cobalt silicide (CoSi2) (Fm-3m, cubic), suspended (111)-oriented film, 0.61 nm in thickness,, 6 atomic planes, both sides ending in Si 0.77 Å above the adjacent Co plane as cut, ordered Cl overlayer adsorbed on the upper side at 8.2 atoms nm⁻², current in the [10-1] direction at 300 K / PBEsol on rescaled r2SCAN geometries (remark: not checked against measurements) / width-normalised Sharvin conductance GSh/W: 3.97 G₀/nm / Sharvin conductance per unit area: 0.501 ×10¹⁵ S/m² / ballistic conductance per unit area normalised by its bulk value: 0.623 / σ/σ_bulk in the constant relaxation time approximation with τ = τ_bulk: 0.598 / ballistic conductance normalised by that of the bare film for the same transport direction: 0.476
Cu (Fm-3m, cubic), suspended (110)-oriented film, 1.39 nm in thickness,, d = 11 ML, current parallel to [1-10], T = 300 K / r2SCAN (remark: not checked against measurements) / width-normalised Sharvin conductance GSh/W: 21.2 G₀/nm / Sharvin conductance per unit area: 1.18 ×10¹⁵ S/m² / ballistic conductance per unit area normalised by its bulk value: 1.01 / σ/σ_bulk in the constant relaxation time approximation with τ = τ_bulk: 0.990
Rh (Fm-3m, cubic), suspended (111)-oriented film, 1.1 nm in thickness,, slab of 5 atomic layers, ordered Cl adlayer (8 atoms/nm²) on the top surface, 300 K, transport along [10-1] / RPBE on rescaled r2SCAN geometries (remark: not checked against measurements; the adsorbed atoms are so close that they probably repel and overlap) / Sharvin conductance per unit width with EF shifted by -0.2 eV: 22.9 G₀/nm / Sharvin conductance per unit width with EF shifted by -0.1 eV: 22.0 G₀/nm / Sharvin conductance per unit width with EF shifted by +0.1 eV: 20.7 G₀/nm / Sharvin conductance per unit width with EF shifted by +0.2 eV: 20.5 G₀/nm
molybdenum silicide (MoSi2) (I4/mmm, tetragonal), suspended (110)-oriented film, 0.68 nm in thickness,, slab of 3 atomic layers, ordered H adlayer (5.6 atoms/nm²) on the top surface, 300 K, transport along [1-1-1] / RPBE on rescaled r2SCAN geometries (remark: not checked against measurements) / width-normalised Sharvin conductance GSh/W: 3.48 G₀/nm / Sharvin conductance per unit area: 0.394 ×10¹⁵ S/m² / ballistic conductance per unit area normalised by its bulk value: 2.71 / σ/σ_bulk in the constant relaxation time approximation with τ = τ_bulk: 1.68 / ballistic conductance normalised by that of the bare film for the same transport direction: 0.650
Ir (Fm-3m, cubic), suspended (111)-oriented film, 3.11 nm in thickness,, d = 14 ML, current parallel to [1-21], T = 300 K / RPBE on rescaled r2SCAN geometries (remark: not checked against measurements) / width-normalised Sharvin conductance GSh/W: 67.3 G₀/nm / Sharvin conductance per unit area: 1.66 ×10¹⁵ S/m² / ballistic conductance per unit area normalised by its bulk value: 0.840 / σ/σ_bulk in the constant relaxation time approximation with τ = τ_bulk: 0.732
molybdenum phosphide (MoP) (P-6m2, hexagonal), suspended (10-10)-oriented film, 1.12 nm in thickness,, 8-atomic-layer slab with inequivalent surfaces, ordered H overlayer adsorbed on the P-terminated top at a coverage of 9.7 atoms nm⁻², current in the [0001] direction at 300 K / r2SCAN (remark: not checked against measurements) / width-normalised Sharvin conductance GSh/W: 6.76 G₀/nm / Sharvin conductance per unit area: 0.467 ×10¹⁵ S/m² / ballistic conductance per unit area normalised by its bulk value: 0.637 / σ/σ_bulk in the constant relaxation time approximation with τ = τ_bulk: 0.363 / ballistic conductance normalised by that of the bare film for the same transport direction: 0.839
Mo (Im-3m, cubic), suspended (100)-oriented film, 0.63 nm in thickness,, slab of 4 atomic layers, ordered N adlayer (10.1 atoms/nm²) on the top surface, 300 K, transport along [011] / r2SCAN (remark: not checked against measurements; magnetic here, unlike the bulk, perhaps spuriously; functionals differ widely on its moments) / Sharvin conductance per unit width with EF shifted by -0.2 eV: 7.83 G₀/nm / Sharvin conductance per unit width with EF shifted by -0.1 eV: 7.88 G₀/nm / Sharvin conductance per unit width with EF shifted by +0.1 eV: 8.81 G₀/nm / Sharvin conductance per unit width with EF shifted by +0.2 eV: 9.28 G₀/nm
intermetallic RhAl (Pm-3m, cubic), suspended (110)-oriented film, 1.89 nm in thickness,, d = 9 ML, current parallel to [001], T = 300 K / RPBE on rescaled r2SCAN geometries (remark: not checked against measurements) / width-normalised Sharvin conductance GSh/W: 13.2 G₀/nm / Sharvin conductance per unit area: 0.531 ×10¹⁵ S/m² / ballistic conductance per unit area normalised by its bulk value: 1.11 / σ/σ_bulk in the constant relaxation time approximation with τ = τ_bulk: 0.893